DFT results

crystal; case; method; remark; result
the gas-phase oxidative addition CoCl2 + HI → CoHCl2I; -; ωB97X-D3(BJ); "spin-contaminated; a species has a lower, rearranged form"; "product I-H distance for the bond that was broken 3.73 Å; MBO of the broken I–H bond in the product 0.00; new Co–I bond length in the product 2.61 Å; Mayer bond order (MBO) of the newly formed Co–I bond in the product 0.58; new Co–H bond length in the product 1.46 Å; Mayer bond order (MBO) of the newly formed Co–H bond in the product 0.82"
gas-phase Ir(CH₂CHCH₂)(CO)₃ + HI → IrH(CH₂CHCH₂)I(CO)₃ oxidative addition transition state; S = 0 pathway; ωB97X-D3(BJ); -; "breaking I–H bond length 1.71 Å; Mayer bond order for the I-H bond being cleaved 0.77; Ir-I distance (forming bond) 3.16 Å; BO_Mayer(Ir–I) of the forming bond 0.23; Ir-H distance (forming bond) 1.83 Å; BO_Mayer(Ir–H) of the forming bond 0.23"